Computed values

HSE06 gives orthorhombic Cu3AgAu4 (Pmma) a calculated electronic band gap of 0.00 eV.
r²SCAN gives merwinite (tricalcium magnesium disilicate) an elastic stiffness constant C46 of 6.2 GPa.
r²SCAN predicts that Y2Au2In (P4/mbm) has a 4d orbital population per Y atom (occupied states) of 2.1, an occupied Y 4d band centre relative to EF of -2.59 eV, a 5d orbital population per Au atom (occupied states) of 9.5, an occupied Au 5d band centre relative to EF of -5.17 eV, a 5s orbital population per In atom (occupied states) of 1.3 and an occupied In 5s band centre relative to EF of -5.55 eV.
r²SCAN gives tetragonal V2AuAl (I4/mmm) a worst-axis resistivity scaling figure of merit ρ0 × λ of 19.3 ×10⁻¹⁶ Ω m².
r2SCAN+rVV10 gives C12H14O6 (C2221) a ΔHf of -0.42 eV/atom.
r²SCAN predicts that Zr2PtGe (P21/m) has a density of states at the Fermi level with spin-orbit coupling of 0.66 per eV per atom.
r2SCAN+U predicts that orthorhombic CsCdPuCl6 (Imma) has a magnitude of ms(Pu) with SOC of 4.55 μ_B and a net spin magnetisation including spin-orbit coupling of 4.85 μB per formula unit.
r²SCAN predicts that cubic GdNi2 (Fd-3m) has an average volume of gadolinium atoms by Bader partitioning of 16.2 Å^3 and an average volume of nickel atoms by Bader partitioning of 14.7 Å^3.
r2SCAN+rVV10 predicts that ScPaI6 (C2/m) has a magnetization M of 0.00 μB/atom.
r²SCAN gives Ba9Nb2O(CN2)N8 (P-1) a hole effective mass along a direction 21° from [110] of 12 m₀, a hole mass 11° off the ab-plane normal of 15 m₀ and a hole effective mass along a direction 8° from [1−10] of 18 m₀.
HSE06 predicts that In2SiF6 (Fm-3m) has a calculated electronic band gap of 4.69 eV.
HSE06 gives trigonal RbNaTcBr6 (P-31c) a calculated electronic band gap of 2.97 eV.
r2SCAN+rVV10 gives cubic ordered CsSr0.5Ca0.5Cl3 (Fm-3m) a calculated electronic band gap of 5.92 eV.
r2SCAN+U+rVV10 predicts that monoclinic Tl3CrBr6 (P2_1/c) has a magnitude of ms(Cr) with SOC of 2.92 μ_B and a net spin magnetisation including spin-orbit coupling of 3.00 μB per formula unit.
r2SCAN+rVV10 gives triclinic C14H18Cu2N2O14 (P-1) an average volume of nitrogen atoms by Bader partitioning of 12.4 Å^3, an average volume of hydrogen atoms by Bader partitioning of 3.2 Å^3, an average volume of copper atoms by Bader partitioning of 9.6 Å^3, an average volume of carbon atoms by Bader partitioning of 8.5 Å^3 and an average volume of oxygen atoms by Bader partitioning of 16.7 Å^3.
r2SCAN+U+rVV10 shifted to the HSE06 gap gives triclinic In2CrSnBr6 (P-1) a calculated optical absorption onset relative to Eg of 0.19 eV, a threshold energy for direct absorption of 10 per micrometer of 3.71 eV, a linear absorption coefficient (direct transitions, 589 nm) of 0.00 per μm and a photovoltaic efficiency limit of a 0.5 μm film from direct optical transitions of 5.8 %.